crystal & system & functional & intrinsic atomic orbital charge on Ru [e] & mean intrinsic atomic orbital charge per acetylacetonate ligand [e] & mean intrinsic atomic orbital charge per water ligand [e] & intrinsic atomic orbital charge on the most positive H [e] & spin population on Ru \\
\hline
aqueous [Ru(C5H7O2)2(H2O)2]⁺ & octahedral, doublet, ligand bound by 4 carbonyl O; ligand, in any protonation state: acetylacetonate & ωB97M-V/SMD//B3LYP-D4 with no outer waters & 1.33 & -0.36 & 0.19 & 0.443 & 0.88 \\